Relaxed structures from a DFT study of these cases:
- a 2-atom Mg cluster on bare rutile TiO2(110)
- a single Mg adatom on bare rutile TiO2(110)
- a 3-atom Mg cluster on bare rutile TiO2(110)
- a 4-atom Mg cluster on bare rutile TiO2(110)
- a 5-atom Mg cluster on bare rutile TiO2(110)
- a 6-atom Mg cluster on bare rutile TiO2(110)

They can include metastable forms and reference structures, such as a clean host or a free molecule. Learned potentials proposed many of the starting structures, and made any amorphous part.

A slab (H12Mg6O78Ti36, net moment 4 μB), relaxed in r2SCAN+rVV10 with the first 54 atoms held:
132
Lattice="10.9719 0 0 3.3121 10.4601 0 0 0 28.6" pbc="T T F"
H 0.693 0.504 2
H 3.074 2.247 2
H 5.455 3.991 2
H 7.836 5.734 2
H 10.216 7.477 2
H 12.597 9.221 2
H 6.2 1.511 2.433
O 2.484 1.582 2.391
O 4.865 3.325 2.391
H 8.581 3.255 2.433
H 10.962 4.998 2.433
O 7.245 5.068 2.391
H 2.371 6.741 2.433
O 9.626 6.812 2.391
H 4.751 8.485 2.433
O 12.007 8.555 2.391
H 7.132 10.228 2.433
O 3.415 10.298 2.391
O 6.676 0.872 3.001
O 9.057 2.615 3.001
O 11.438 4.358 3.001
O 2.846 6.102 3.001
O 5.227 7.845 3.001
O 7.608 9.588 3.001
Ti 0 0 4.27
Ti 5.486 0 4.27
O 9.032 0.152 4.27
O 4.321 1.591 4.27
Ti 2.381 1.743 4.27
Ti 7.867 1.743 4.27
O 11.413 1.895 4.27
O 6.701 3.335 4.27
Ti 4.761 3.487 4.27
Ti 10.247 3.487 4.27
O 2.821 3.639 4.27
O 9.082 5.078 4.27
Ti 1.656 5.23 4.27
Ti 7.142 5.23 4.27
O 5.202 5.382 4.27
O 11.463 6.822 4.27
Ti 4.037 6.973 4.27
Ti 9.523 6.973 4.27
O 7.583 7.125 4.27
O 2.871 8.565 4.27
Ti 6.417 8.717 4.27
Ti 11.903 8.717 4.27
O 9.964 8.869 4.27
O 5.252 10.308 4.27
O 6.676 0.872 5.538
O 9.057 2.615 5.538
O 11.438 4.358 5.538
O 2.846 6.102 5.538
O 5.227 7.845 5.538
O 7.608 9.588 5.538
O 2.41 1.728 6.299
O 4.804 3.478 6.319
O 7.16 5.204 6.327
O 9.555 6.957 6.327
O 11.911 8.678 6.317
O 3.332 10.44 6.296
Ti 1.205 0.868 7.445
Ti 13.107 9.565 7.444
O 8.648 0.7 7.537
Ti 3.604 2.603 7.451
Ti 9.064 2.599 7.525
O 2.428 4.178 7.549
Ti 5.974 4.354 7.507
Ti 11.462 4.353 7.533
Ti 2.859 6.077 7.543
Ti 8.354 6.085 7.471
O 7.191 7.663 7.543
Ti 5.246 7.836 7.514
Ti 10.723 7.834 7.506
Ti 7.615 9.574 7.53
Ti 6.704 0.855 7.573
O 4.755 1.032 7.595
O 11.021 2.442 7.565
O 7.124 2.763 7.617
O 9.509 4.507 7.589
O 4.812 5.92 7.58
O 11.889 6.256 7.625
O 3.284 7.989 7.601
O 9.575 9.411 7.573
O 5.666 9.742 7.565
O 10.968 0.015 8.82
O 2.374 1.757 8.831
O 4.738 3.497 8.876
O 7.189 5.217 8.892
O 9.528 6.939 8.894
O 11.904 8.758 8.873
O 7.62 9.543 9.54
O 9.088 2.577 9.64
O 5.282 7.803 9.568
O 6.784 0.81 9.668
O 11.483 4.32 9.662
O 2.889 6.006 9.68
Ti 2.468 1.726 10.605
Ti 3.314 10.342 10.588
Ti 10.332 3.352 10.678
Ti 4.708 3.495 10.659
Ti 7.232 5.208 10.684
Ti 4.204 6.871 10.736
Ti 9.52 6.9 10.683
Ti 11.907 8.791 10.658
Ti 8.843 10.286 10.794
Ti 6.546 8.643 10.905
O 4.381 1.591 11.045
O 2.848 8.496 11.027
O 5.263 10.302 10.972
Ti 7.688 1.739 11.13
O 6.671 3.339 11.069
O 5.276 5.361 11.061
Ti 12.659 5.402 11.131
O 11.47 6.861 11.066
O 7.618 7.077 11.149
O 9.962 8.798 11.097
O 11.439 1.811 11.222
O 9.107 0.152 11.301
O 2.827 3.591 11.3
O 9.149 5.017 11.271
O 5.128 8.001 12.224
O 6.549 0.911 12.3
O 9.098 2.609 12.326
O 2.866 6.228 12.274
O 7.448 9.742 12.285
O 11.491 4.331 12.352
Mg 10.067 1.034 12.936
Mg 4.675 1.081 12.996
Mg 1.863 3.081 13.043
Mg 3.273 8.057 12.963
Mg 5.466 9.964 12.964
Mg 9.667 4.329 13.143

A slab (H12Mg6O78Ti36, net moment 3.6 μB), relaxed in r2SCAN+rVV10 with the first 54 atoms held:
132
Lattice="10.9719 0 0 3.3121 10.4601 0 0 0 28.6" pbc="T T F"
H 0.693 0.504 2
H 3.074 2.247 2
H 5.455 3.991 2
H 7.836 5.734 2
H 10.216 7.477 2
H 12.597 9.221 2
H 6.2 1.511 2.433
O 2.484 1.582 2.391
O 4.865 3.325 2.391
H 8.581 3.255 2.433
H 10.962 4.998 2.433
O 7.245 5.068 2.391
H 2.371 6.741 2.433
O 9.626 6.812 2.391
H 4.751 8.485 2.433
O 12.007 8.555 2.391
H 7.132 10.228 2.433
O 3.415 10.298 2.391
O 6.676 0.872 3.001
O 9.057 2.615 3.001
O 11.438 4.358 3.001
O 2.846 6.102 3.001
O 5.227 7.845 3.001
O 7.608 9.588 3.001
Ti 0 0 4.27
Ti 5.486 0 4.27
O 9.032 0.152 4.27
O 4.321 1.591 4.27
Ti 2.381 1.743 4.27
Ti 7.867 1.743 4.27
O 11.413 1.895 4.27
O 6.701 3.335 4.27
Ti 4.761 3.487 4.27
Ti 10.247 3.487 4.27
O 2.821 3.639 4.27
O 9.082 5.078 4.27
Ti 1.656 5.23 4.27
Ti 7.142 5.23 4.27
O 5.202 5.382 4.27
O 11.463 6.822 4.27
Ti 4.037 6.973 4.27
Ti 9.523 6.973 4.27
O 7.583 7.125 4.27
O 2.871 8.565 4.27
Ti 6.417 8.717 4.27
Ti 11.903 8.717 4.27
O 9.964 8.869 4.27
O 5.252 10.308 4.27
O 6.676 0.872 5.538
O 9.057 2.615 5.538
O 11.438 4.358 5.538
O 2.846 6.102 5.538
O 5.227 7.845 5.538
O 7.608 9.588 5.538
O 2.412 1.728 6.297
O 4.803 3.477 6.317
O 7.163 5.203 6.324
O 9.556 6.955 6.325
O 11.912 8.678 6.315
O 3.333 10.438 6.293
Ti 1.205 0.868 7.445
Ti 13.107 9.566 7.446
O 8.64 0.703 7.542
Ti 3.603 2.604 7.453
Ti 9.064 2.597 7.537
Ti 11.461 4.35 7.548
Ti 5.976 4.351 7.505
Ti 8.356 6.083 7.473
O 7.188 7.669 7.544
Ti 5.248 7.837 7.519
Ti 10.726 7.831 7.506
Ti 7.619 9.574 7.531
Ti 6.703 0.853 7.582
O 4.757 1.022 7.598
O 11.016 2.446 7.563
O 7.126 2.754 7.617
O 2.425 4.188 7.55
O 9.515 4.499 7.59
O 4.809 5.929 7.577
Ti 2.862 6.077 7.55
O 11.899 6.248 7.621
O 3.294 7.983 7.599
O 9.569 9.414 7.575
O 5.674 9.734 7.564
O 10.97 0.014 8.816
O 2.374 1.758 8.829
O 4.739 3.497 8.872
O 7.19 5.216 8.888
O 9.531 6.938 8.889
O 11.906 8.756 8.87
O 7.621 9.539 9.544
O 9.088 2.574 9.643
O 5.284 7.805 9.571
O 6.781 0.812 9.667
O 11.485 4.318 9.665
O 2.891 6.005 9.681
Ti 2.465 1.726 10.607
Ti 3.315 10.342 10.588
Ti 10.33 3.354 10.686
Ti 4.708 3.496 10.659
Ti 7.231 5.208 10.684
Ti 4.201 6.872 10.742
Ti 9.521 6.899 10.684
Ti 11.908 8.79 10.659
Ti 8.843 10.288 10.798
Ti 6.544 8.64 10.904
O 4.378 1.594 11.047
O 2.846 8.496 11.031
O 5.262 10.304 10.975
Ti 7.691 1.738 11.128
O 6.671 3.34 11.069
O 5.279 5.361 11.061
Ti 12.66 5.398 11.131
O 11.471 6.862 11.066
O 7.621 7.075 11.149
O 9.965 8.797 11.093
O 11.44 1.808 11.221
O 9.107 0.149 11.302
O 2.826 3.59 11.302
O 9.147 5.019 11.275
O 5.128 8.005 12.229
O 6.547 0.911 12.299
O 9.099 2.608 12.331
O 2.866 6.226 12.277
O 7.449 9.741 12.284
O 11.491 4.33 12.357
Mg 10.061 1.028 12.936
Mg 4.675 1.084 12.997
Mg 1.869 3.086 13.049
Mg 3.273 8.056 12.97
Mg 5.469 9.96 12.968
Mg 9.665 4.331 13.148

A slab (H12Mg6O78Ti36, net moment 5.6 μB), relaxed in r2SCAN+rVV10 with the first 54 atoms held:
132
Lattice="10.9719 0 0 3.3121 10.4601 0 0 0 28.6" pbc="T T F"
H 0.693 0.504 2
H 3.074 2.247 2
H 5.455 3.991 2
H 7.836 5.734 2
H 10.216 7.477 2
H 12.597 9.221 2
H 6.2 1.511 2.433
O 2.484 1.582 2.391
O 4.865 3.325 2.391
H 8.581 3.255 2.433
H 10.962 4.998 2.433
O 7.245 5.068 2.391
H 2.371 6.741 2.433
O 9.626 6.812 2.391
H 4.751 8.485 2.433
O 12.007 8.555 2.391
H 7.132 10.228 2.433
O 3.415 10.298 2.391
O 6.676 0.872 3.001
O 9.057 2.615 3.001
O 11.438 4.358 3.001
O 2.846 6.102 3.001
O 5.227 7.845 3.001
O 7.608 9.588 3.001
Ti 0 0 4.27
Ti 5.486 0 4.27
O 9.032 0.152 4.27
O 4.321 1.591 4.27
Ti 2.381 1.743 4.27
Ti 7.867 1.743 4.27
O 11.413 1.895 4.27
O 6.701 3.335 4.27
Ti 4.761 3.487 4.27
Ti 10.247 3.487 4.27
O 2.821 3.639 4.27
O 9.082 5.078 4.27
Ti 1.656 5.23 4.27
Ti 7.142 5.23 4.27
O 5.202 5.382 4.27
O 11.463 6.822 4.27
Ti 4.037 6.973 4.27
Ti 9.523 6.973 4.27
O 7.583 7.125 4.27
O 2.871 8.565 4.27
Ti 6.417 8.717 4.27
Ti 11.903 8.717 4.27
O 9.964 8.869 4.27
O 5.252 10.308 4.27
O 6.676 0.872 5.538
O 9.057 2.615 5.538
O 11.438 4.358 5.538
O 2.846 6.102 5.538
O 5.227 7.845 5.538
O 7.608 9.588 5.538
O 0.019 0 6.296
O 2.407 1.759 6.316
O 4.763 3.484 6.324
O 7.157 5.238 6.324
O 9.513 6.963 6.316
O 11.911 8.71 6.296
Ti 13.11 9.582 7.443
Ti 1.209 0.882 7.452
Ti 6.688 0.87 7.525
Ti 3.589 2.618 7.505
Ti 9.063 2.609 7.526
Ti 5.962 4.36 7.474
Ti 2.85 6.095 7.548
Ti 8.339 6.096 7.505
Ti 5.241 7.846 7.548
Ti 10.713 7.841 7.451
O 8.633 0.705 7.552
O 4.74 1.03 7.584
O 11.018 2.459 7.586
O 7.119 2.774 7.552
O 2.411 4.194 7.609
Ti 11.446 4.369 7.566
O 9.499 4.516 7.584
O 4.796 5.945 7.58
O 11.884 6.257 7.556
O 7.186 7.691 7.609
O 3.293 7.998 7.575
O 9.554 9.422 7.586
Ti 7.603 9.59 7.564
O 5.672 9.743 7.557
O 11.933 8.693 8.824
O 3.338 10.433 8.825
O 2.401 1.696 8.873
O 4.779 3.514 8.89
O 7.123 5.23 8.89
O 9.573 6.949 8.873
O 6.678 0.901 9.553
O 9.039 2.627 9.551
O 11.426 4.438 9.678
O 2.832 6.119 9.654
O 5.224 7.871 9.654
O 7.545 9.631 9.679
Ti 0.024 0.078 10.599
Ti 11.83 8.726 10.598
Ti 2.401 1.659 10.661
Ti 4.785 3.544 10.685
Ti 7.091 5.232 10.685
Ti 9.608 6.935 10.661
Ti 3.97 7.073 10.689
Ti 5.471 0.155 10.768
Ti 10.113 3.554 10.772
Ti 7.81 1.836 10.904
O 9.05 0.138 10.98
O 11.457 1.932 11.043
O 9.924 8.845 11.041
O 4.347 1.642 11.076
O 6.687 3.364 11.143
O 2.84 3.581 11.072
Ti 1.633 5.041 11.132
O 9.035 5.076 11.078
O 7.642 7.097 11.071
Ti 6.613 8.687 11.133
O 2.842 8.612 11.229
O 5.176 5.428 11.274
O 11.499 6.862 11.302
O 5.213 10.294 11.302
O 6.832 0.701 12.255
O 9.182 2.419 12.259
O 11.452 4.206 12.289
O 2.85 6.113 12.342
O 5.225 7.854 12.344
O 7.759 9.537 12.287
Mg 8.807 0.467 12.971
Mg 11.048 2.371 12.989
Mg 12.549 7.447 12.985
Mg 9.63 9.368 12.987
Mg 4.347 9.475 12.991
Mg 4.671 6.119 13.15

A slab (H12Mg6O78Ti36, net moment 3.5 μB), relaxed in r2SCAN+rVV10 with the first 54 atoms held:
132
Lattice="10.9719 0 0 3.3121 10.4601 0 0 0 28.6" pbc="T T F"
H 0.693 0.504 2
H 3.074 2.247 2
H 5.455 3.991 2
H 7.836 5.734 2
H 10.216 7.477 2
H 12.597 9.221 2
H 6.2 1.511 2.433
O 2.484 1.582 2.391
O 4.865 3.325 2.391
H 8.581 3.255 2.433
H 10.962 4.998 2.433
O 7.245 5.068 2.391
H 2.371 6.741 2.433
O 9.626 6.812 2.391
H 4.751 8.485 2.433
O 12.007 8.555 2.391
H 7.132 10.228 2.433
O 3.415 10.298 2.391
O 6.676 0.872 3.001
O 9.057 2.615 3.001
O 11.438 4.358 3.001
O 2.846 6.102 3.001
O 5.227 7.845 3.001
O 7.608 9.588 3.001
Ti 0 0 4.27
Ti 5.486 0 4.27
O 9.032 0.152 4.27
O 4.321 1.591 4.27
Ti 2.381 1.743 4.27
Ti 7.867 1.743 4.27
O 11.413 1.895 4.27
O 6.701 3.335 4.27
Ti 4.761 3.487 4.27
Ti 10.247 3.487 4.27
O 2.821 3.639 4.27
O 9.082 5.078 4.27
Ti 1.656 5.23 4.27
Ti 7.142 5.23 4.27
O 5.202 5.382 4.27
O 11.463 6.822 4.27
Ti 4.037 6.973 4.27
Ti 9.523 6.973 4.27
O 7.583 7.125 4.27
O 2.871 8.565 4.27
Ti 6.417 8.717 4.27
Ti 11.903 8.717 4.27
O 9.964 8.869 4.27
O 5.252 10.308 4.27
O 6.676 0.872 5.538
O 9.057 2.615 5.538
O 11.438 4.358 5.538
O 2.846 6.102 5.538
O 5.227 7.845 5.538
O 7.608 9.588 5.538
O 2.39 1.709 6.312
O 4.791 3.47 6.296
O 7.173 5.208 6.307
O 9.556 6.948 6.315
O 11.928 8.689 6.312
O 3.349 10.449 6.318
Ti 3.584 2.596 7.445
Ti 6.689 0.848 7.531
Ti 1.213 0.86 7.516
Ti 9.079 2.609 7.505
O 2.424 4.19 7.545
Ti 5.975 4.347 7.467
Ti 8.353 6.093 7.472
Ti 5.243 7.823 7.498
Ti 10.738 7.834 7.489
O 9.571 9.411 7.544
Ti 13.118 9.577 7.464
O 8.639 0.7 7.556
O 4.747 1.016 7.571
O 11.018 2.447 7.576
O 7.13 2.757 7.593
Ti 11.464 4.344 7.553
O 9.517 4.501 7.601
O 4.808 5.93 7.553
Ti 2.856 6.081 7.562
O 11.891 6.239 7.613
O 7.191 7.674 7.552
O 3.304 7.983 7.589
Ti 7.633 9.577 7.578
O 5.685 9.733 7.62
O 4.756 3.494 8.812
O 2.393 1.798 8.874
O 7.144 5.232 8.867
O 9.519 6.964 8.861
O 11.93 8.707 8.862
O 3.316 10.442 8.86
O 6.692 0.787 9.576
O 9.119 2.583 9.595
O 5.258 7.768 9.583
O 7.673 9.56 9.624
O 11.527 4.315 9.729
O 2.872 6.027 9.676
Ti 4.794 3.348 10.582
Ti 9.501 6.979 10.646
Ti 7.874 1.585 10.674
Ti 2.456 1.799 10.682
Ti 7.17 5.237 10.663
Ti 11.976 8.716 10.659
Ti 6.353 8.838 10.716
Ti 3.31 10.376 10.654
Ti 4.041 6.881 10.785
Ti 10.308 3.273 10.895
O 4.354 1.526 11.028
O 6.717 3.275 11.027
O 5.281 10.346 10.953
O 9.077 0.133 11.054
O 11.452 1.825 11.098
O 9.105 5.129 11.142
Ti 12.455 5.223 11.101
O 11.463 6.822 11.059
O 2.92 8.521 11.076
O 10.02 8.816 11.07
O 5.188 5.25 11.2
O 7.613 7.13 11.159
Ti 8.824 10.368 11.168
O 2.948 3.626 11.379
O 6.746 0.926 12.165
O 9.009 2.757 12.242
O 5.314 7.881 12.195
O 7.608 9.486 12.221
O 11.31 4.396 12.303
O 2.973 6.187 12.378
Mg 3.914 4.556 12.898
Mg 7.064 2.692 12.99
Mg 9.412 4.573 13.058
Mg 7.141 7.741 13.053
Mg 4.192 7.229 13.608
Mg 6.429 5.206 14.48

A slab (H12Mg6O78Ti36, net moment 5.5 μB), relaxed in r2SCAN+rVV10 with the first 54 atoms held:
132
Lattice="10.9719 0 0 3.3121 10.4601 0 0 0 28.6" pbc="T T F"
H 0.693 0.504 2
H 3.074 2.247 2
H 5.455 3.991 2
H 7.836 5.734 2
H 10.216 7.477 2
H 12.597 9.221 2
H 6.2 1.511 2.433
O 2.484 1.582 2.391
O 4.865 3.325 2.391
H 8.581 3.255 2.433
H 10.962 4.998 2.433
O 7.245 5.068 2.391
H 2.371 6.741 2.433
O 9.626 6.812 2.391
H 4.751 8.485 2.433
O 12.007 8.555 2.391
H 7.132 10.228 2.433
O 3.415 10.298 2.391
O 6.676 0.872 3.001
O 9.057 2.615 3.001
O 11.438 4.358 3.001
O 2.846 6.102 3.001
O 5.227 7.845 3.001
O 7.608 9.588 3.001
Ti 0 0 4.27
Ti 5.486 0 4.27
O 9.032 0.152 4.27
O 4.321 1.591 4.27
Ti 2.381 1.743 4.27
Ti 7.867 1.743 4.27
O 11.413 1.895 4.27
O 6.701 3.335 4.27
Ti 4.761 3.487 4.27
Ti 10.247 3.487 4.27
O 2.821 3.639 4.27
O 9.082 5.078 4.27
Ti 1.656 5.23 4.27
Ti 7.142 5.23 4.27
O 5.202 5.382 4.27
O 11.463 6.822 4.27
Ti 4.037 6.973 4.27
Ti 9.523 6.973 4.27
O 7.583 7.125 4.27
O 2.871 8.565 4.27
Ti 6.417 8.717 4.27
Ti 11.903 8.717 4.27
O 9.964 8.869 4.27
O 5.252 10.308 4.27
O 6.676 0.872 5.538
O 9.057 2.615 5.538
O 11.438 4.358 5.538
O 2.846 6.102 5.538
O 5.227 7.845 5.538
O 7.608 9.588 5.538
O 0.038 0.001 6.317
O 2.385 1.724 6.322
O 4.788 3.477 6.317
O 7.159 5.206 6.318
O 9.546 6.957 6.31
O 11.919 8.702 6.302
O 8.629 0.707 7.549
Ti 1.206 0.86 7.52
Ti 6.695 0.872 7.546
Ti 3.584 2.607 7.464
Ti 5.966 4.345 7.5
Ti 11.439 4.349 7.5
Ti 2.87 6.096 7.542
Ti 8.344 6.093 7.467
Ti 10.733 7.837 7.47
Ti 7.623 9.581 7.483
Ti 13.122 9.587 7.456
O 4.748 1.015 7.561
O 11.016 2.452 7.587
Ti 9.069 2.593 7.576
O 7.136 2.765 7.601
O 2.425 4.191 7.571
O 9.504 4.5 7.593
O 4.807 5.927 7.559
O 11.889 6.253 7.587
O 7.185 7.677 7.554
Ti 5.237 7.827 7.583
O 3.299 7.998 7.568
O 9.563 9.421 7.566
O 5.67 9.733 7.606
O 11.912 8.733 8.828
O 10.927 0.021 8.883
O 2.429 1.732 8.874
O 4.779 3.44 8.88
O 7.164 5.244 8.867
O 9.532 6.978 8.869
O 6.71 0.867 9.635
O 11.441 4.331 9.58
O 2.914 6.1 9.588
O 5.24 7.8 9.616
O 7.64 9.582 9.556
O 9.074 2.529 9.71
Ti 12.056 8.664 10.603
Ti 2.44 1.751 10.668
Ti 4.749 3.441 10.678
Ti 1.788 5.193 10.683
Ti 7.148 5.279 10.655
Ti 9.509 6.939 10.66
Ti 6.295 8.838 10.74
Ti 8.927 10.345 10.696
Ti 14.198 10.442 10.696
Ti 10.413 3.395 10.866
O 2.827 3.627 11.037
O 2.946 8.543 11.035
O 5.2 10.325 10.991
Ti 7.913 1.911 11.126
O 11.47 1.874 11.086
O 6.703 3.363 11.074
O 9.036 5.077 11.143
O 5.226 5.325 11.057
O 11.509 6.821 11.057
O 10.083 8.861 11.148
Ti 4.112 6.934 11.168
O 7.592 7.124 11.154
O 4.314 1.575 11.298
O 8.983 0.03 11.379
O 11.337 4.468 12.213
O 2.784 6.083 12.174
O 5.359 7.838 12.208
O 7.591 9.55 12.152
O 6.59 0.846 12.286
O 9.069 2.757 12.289
Mg 10.957 9.815 12.928
Mg 11.979 6.294 13.015
Mg 4.797 0.69 13.126
Mg 9.492 4.6 13.08
Mg 7.186 7.822 13.071
Mg 9.743 7.539 14.515

A slab (H12Mg6O78Ti36, net moment 6 μB), relaxed in r2SCAN+rVV10 with the first 54 atoms held:
132
Lattice="10.9719 0 0 3.3121 10.4601 0 0 0 28.6" pbc="T T F"
H 0.693 0.504 2
H 3.074 2.247 2
H 5.455 3.991 2
H 7.836 5.734 2
H 10.216 7.477 2
H 12.597 9.221 2
H 6.2 1.511 2.433
O 2.484 1.582 2.391
O 4.865 3.325 2.391
H 8.581 3.255 2.433
H 10.962 4.998 2.433
O 7.245 5.068 2.391
H 2.371 6.741 2.433
O 9.626 6.812 2.391
H 4.751 8.485 2.433
O 12.007 8.555 2.391
H 7.132 10.228 2.433
O 3.415 10.298 2.391
O 6.676 0.872 3.001
O 9.057 2.615 3.001
O 11.438 4.358 3.001
O 2.846 6.102 3.001
O 5.227 7.845 3.001
O 7.608 9.588 3.001
Ti 0 0 4.27
Ti 5.486 0 4.27
O 9.032 0.152 4.27
O 4.321 1.591 4.27
Ti 2.381 1.743 4.27
Ti 7.867 1.743 4.27
O 11.413 1.895 4.27
O 6.701 3.335 4.27
Ti 4.761 3.487 4.27
Ti 10.247 3.487 4.27
O 2.821 3.639 4.27
O 9.082 5.078 4.27
Ti 1.656 5.23 4.27
Ti 7.142 5.23 4.27
O 5.202 5.382 4.27
O 11.463 6.822 4.27
Ti 4.037 6.973 4.27
Ti 9.523 6.973 4.27
O 7.583 7.125 4.27
O 2.871 8.565 4.27
Ti 6.417 8.717 4.27
Ti 11.903 8.717 4.27
O 9.964 8.869 4.27
O 5.252 10.308 4.27
O 6.676 0.872 5.538
O 9.057 2.615 5.538
O 11.438 4.358 5.538
O 2.846 6.102 5.538
O 5.227 7.845 5.538
O 7.608 9.588 5.538
O 10.972 0.048 6.296
O 2.403 1.771 6.29
O 4.777 3.51 6.27
O 7.117 5.261 6.307
O 9.494 7.021 6.309
O 11.862 8.758 6.272
Ti 1.255 0.923 7.421
Ti 6.622 1.039 7.405
Ti 8.305 6.106 7.425
Ti 13.114 9.522 7.42
Ti 11.368 4.326 7.512
Ti 5.863 4.379 7.549
Ti 2.813 6.09 7.452
Ti 10.758 7.816 7.538
Ti 5.252 7.854 7.502
O 3.293 8.001 7.512
O 4.749 1.063 7.565
O 11.027 2.429 7.631
Ti 9.09 2.637 7.584
Ti 3.605 2.703 7.581
O 7.083 2.818 7.607
O 2.405 4.218 7.619
O 9.458 4.555 7.561
O 4.755 5.97 7.615
O 11.873 6.253 7.556
O 7.181 7.74 7.609
Ti 7.581 9.626 7.591
O 5.68 9.759 7.56
O 8.518 0.635 7.826
O 9.674 9.517 7.886
O 12.086 8.633 8.83
O 3.358 10.422 8.809
O 2.377 1.712 8.912
O 7.12 5.328 8.9
O 9.51 6.949 8.879
O 4.76 3.557 8.985
Ti 10.867 9.809 9.548
O 8.977 2.773 9.638
O 11.312 4.402 9.607
O 2.787 6.149 9.566
O 6.542 1.012 9.746
O 5.24 7.91 9.661
O 7.489 9.759 9.675
Ti 10.79 0.108 10.524
Ti 2.351 1.82 10.697
Ti 12.38 5.341 10.706
Ti 7.143 5.369 10.68
Ti 3.949 6.988 10.7
Ti 9.451 6.982 10.657
O 8.913 0.199 10.792
Ti 7.739 2.098 10.802
Ti 4.629 3.543 10.794
Ti 6.405 8.924 10.776
O 9.85 8.989 10.847
O 11.347 1.896 10.947
O 6.597 3.51 11.141
O 9.018 5.122 11.137
Ti 10.21 3.517 11.179
O 2.708 3.737 11.171
O 5.127 5.514 11.211
O 11.303 6.814 11.177
O 7.553 7.243 11.221
O 3.109 8.719 11.171
O 4.255 1.692 11.265
O 5.127 10.379 11.284
Ti 5.426 0.171 11.391
Mg 12.533 7.974 12.146
O 9.028 2.478 12.211
O 11.486 4.364 12.225
O 2.751 6.305 12.215
O 6.8 0.862 12.335
O 7.561 9.574 12.335
O 5.28 7.825 12.635
Mg 4.157 9.366 12.824
Mg 8.71 0.59 12.889
Mg 2.315 4.429 13.112
Mg 4.643 6.006 13.2
Mg 7.193 7.814 13.18

A slab (H12Mg6O78Ti36, net moment 4.2 μB), relaxed in PBEsol with the first 54 atoms held:
132
Lattice="10.9719 0 0 3.3121 10.4601 0 0 0 28.6" pbc="T T F"
H 0.693 0.504 2
H 3.074 2.247 2
H 5.455 3.991 2
H 7.836 5.734 2
H 10.216 7.477 2
H 12.597 9.221 2
H 6.2 1.511 2.433
O 2.484 1.582 2.391
O 4.865 3.325 2.391
H 8.581 3.255 2.433
H 10.962 4.998 2.433
O 7.245 5.068 2.391
H 2.371 6.741 2.433
O 9.626 6.812 2.391
H 4.751 8.485 2.433
O 12.007 8.555 2.391
H 7.132 10.228 2.433
O 3.415 10.298 2.391
O 6.676 0.872 3.001
O 9.057 2.615 3.001
O 11.438 4.358 3.001
O 2.846 6.102 3.001
O 5.227 7.845 3.001
O 7.608 9.588 3.001
Ti 0 0 4.27
Ti 5.486 0 4.27
O 9.032 0.152 4.27
O 4.321 1.591 4.27
Ti 2.381 1.743 4.27
Ti 7.867 1.743 4.27
O 11.413 1.895 4.27
O 6.701 3.335 4.27
Ti 4.761 3.487 4.27
Ti 10.247 3.487 4.27
O 2.821 3.639 4.27
O 9.082 5.078 4.27
Ti 1.656 5.23 4.27
Ti 7.142 5.23 4.27
O 5.202 5.382 4.27
O 11.463 6.822 4.27
Ti 4.037 6.973 4.27
Ti 9.523 6.973 4.27
O 7.583 7.125 4.27
O 2.871 8.565 4.27
Ti 6.417 8.717 4.27
Ti 11.903 8.717 4.27
O 9.964 8.869 4.27
O 5.252 10.308 4.27
O 6.676 0.872 5.538
O 9.057 2.615 5.538
O 11.438 4.358 5.538
O 2.846 6.102 5.538
O 5.227 7.845 5.538
O 7.608 9.588 5.538
O 0.011 0.011 6.3
O 2.403 1.769 6.321
O 4.756 3.488 6.328
O 7.157 5.247 6.327
O 9.508 6.97 6.321
O 11.905 8.72 6.3
Ti 13.107 9.587 7.445
Ti 1.205 0.889 7.451
Ti 6.686 0.881 7.52
Ti 3.583 2.628 7.509
Ti 9.053 2.615 7.52
O 7.111 2.785 7.544
Ti 5.955 4.371 7.469
Ti 11.438 4.375 7.535
Ti 2.841 6.101 7.535
Ti 8.333 6.106 7.509
O 11.879 6.271 7.541
Ti 10.708 7.848 7.451
Ti 5.238 7.856 7.534
Ti 7.6 9.6 7.534
O 5.661 9.752 7.542
O 8.629 0.712 7.556
O 4.731 1.041 7.586
O 11.013 2.467 7.588
O 2.409 4.202 7.6
O 9.493 4.528 7.584
O 4.792 5.952 7.572
O 7.179 7.695 7.6
O 3.286 8.01 7.565
O 9.549 9.429 7.59
O 11.928 8.696 8.828
O 3.337 10.44 8.827
O 2.391 1.704 8.877
O 4.772 3.53 8.89
O 7.109 5.242 8.89
O 9.569 6.962 8.877
O 6.686 0.941 9.559
O 8.999 2.633 9.559
O 11.432 4.463 9.642
O 2.82 6.122 9.635
O 5.226 7.884 9.634
O 7.519 9.634 9.641
Ti 10.98 0.092 10.598
Ti 11.826 8.745 10.599
Ti 5.429 0.137 10.696
Ti 2.404 1.684 10.665
Ti 4.753 3.549 10.68
Ti 10.143 3.589 10.697
Ti 7.096 5.265 10.68
Ti 9.584 6.943 10.665
Ti 3.975 7.069 10.661
Ti 7.781 1.87 10.946
O 9.048 0.142 10.973
O 11.433 1.948 11.008
O 9.919 8.874 11.007
O 4.345 1.655 11.062
O 6.663 3.399 11.136
O 2.825 3.593 11.091
Ti 1.625 5.081 11.131
O 9.024 5.083 11.062
O 7.637 7.117 11.091
Ti 6.578 8.709 11.131
O 2.841 8.62 11.218
O 5.164 5.445 11.259
O 11.485 6.894 11.302
O 5.186 10.316 11.302
O 6.834 0.759 12.21
O 9.129 2.44 12.209
O 11.405 4.214 12.233
O 7.766 9.584 12.232
O 2.835 6.115 12.313
O 5.229 7.866 12.313
Mg 8.835 0.433 12.981
Mg 10.998 2.385 12.958
Mg 12.61 7.521 12.996
Mg 4.245 9.43 12.992
Mg 9.633 9.421 12.958
Mg 4.642 6.156 13.146
